First-principles data

Formula; Space group; Method; Result
Na10Pt3Au7; R-3m; r²SCAN; "ρ_calc 8.99 g/cm3; decomposition energy ΔE_d (compound minus competing phases) 42 meV per atom; energy of cohesion 2.90 eV/atom; DOS at E_F 0.31 per eV per atom"
W5Mn2B13; P-6m2; r²SCAN; "ρ_calc 10.46 g/cm3; decomposition energy ΔE_d (compound minus competing phases) 105 meV per atom; energy of cohesion 6.61 eV/atom; DOS at E_F 0.23 per eV per atom"
KPd2F5; Imma; r²SCAN; "ρ_calc 4.62 g/cm3; decomposition energy ΔE_d (compound minus competing phases) 9 meV per atom; energy of cohesion 3.53 eV/atom"
NiTi4S8; C2/m; r²SCAN; "ρ_calc 3.67 g/cm3; decomposition energy ΔE_d (compound minus competing phases) -2 meV per atom; energy of cohesion 5.04 eV/atom"